Simulation summary

With PBEsol, we obtain for SrAgP (space group P63/mmc) a crystallographic density Dx of 5.57 g/cm^3.

With r²SCAN, we obtain for SrAl2H2 (space group P-3m1, trigonal) a modulus of rigidity (G) of 39.8 GPa and an E of 92 GPa.

With DD-r²SCANH with spin-orbit coupling, we obtain for Na3Au2O4F (space group C2/m, monoclinic) a calculated VBM–CBM gap of 4.20 eV.

With r²SCAN, we obtain for beryllium polyphosphate (space group C2, monoclinic) a clamped-ion permittivity ε∞ computed with the r2SCAN functional of 1.92.

With PBEsol, we obtain for double perovskite barium lutetium tantalate (compare: mixture) a volume calculated with the PBEsol functional of 14.52 A^3/atom and a PBEsol formation energy of -3.270 eV atom⁻¹.

With r²SCAN+U, we obtain for BaFe3Ti4O12 (space group Im-3, cubic) a magnetic moment per atom of 0.00 Bohr magnetons per atom.

With r²SCAN, we obtain for NaCa2TiO4 (space group C2/c, monoclinic) a magnetic moment per atom of 0.00 Bohr magnetons per atom.

With HSE06, we obtain for TiSnF8 (space group Cmmm, orthorhombic) a calculated VBM–CBM gap of 5.95 eV.